Simulation summary

Bi$_{4}$P$_{4}$TeS$_{5}$ in P2/m
functional: AM05
density of states N(E) averaged over approximately E$_{F}$ ± 0.4 eV: 0.348 states/eV per atom

MoN in P63/mmc, C substituting for N, 1 in 16
functional: PBEsol
density of states N(E) averaged over approximately E$_{F}$ ± 0.4 eV: 0.406 states/eV per atom

Ta$_{3}$Hf$_{2}$MnSb$_{2}$ in Pm
functional: r2SCAN
density of states N(E) averaged over approximately E$_{F}$ ± 0.4 eV: 0.714 states/eV per atom
spin polarization P close to the Fermi level: -7.96 %
highest spin moment of any atom: 3.107 Bohr magnetons

GeSi9C2 in P3m1
functional: r2SCAN
density of states N(E) averaged over approximately E$_{F}$ ± 0.4 eV: 0.071 states/eV per atom

MoZrS$_{4}$ in P$\bar{6}$m2, substitutional arsenic impurity at the sulfur site (As$_\text{S}$) (next to 3 Mo), 1/16 substitution
functional: rev-vdW-DF2
density of states N(E) averaged over approximately E$_{F}$ ± 0.4 eV: 0.293 states/eV per atom

Li$_{3}$Ag$_{3}$Sn$_{2}$ in Pmmm, substitutional zinc impurity at the silver site (Zn$_\text{Ag}$) (site 1 of 3), 16.7% Zn doping
functional: PBE
density of states N(E) averaged over approximately E$_{F}$ ± 0.4 eV: 0.309 states/eV per atom

cubic NbC, substitutional boron impurity at the carbon site (B$_\text{C}$), 1/16 substitution
functional: PBEsol
density of states N(E) averaged over approximately E$_{F}$ ± 0.4 eV: 0.365 states/eV per atom

Pd in Fm$\bar{3}$m
functional: r2SCAN
remark: doubtful
density of states N(E) averaged over approximately E$_{F}$ ± 0.4 eV: 1.577 states/eV per atom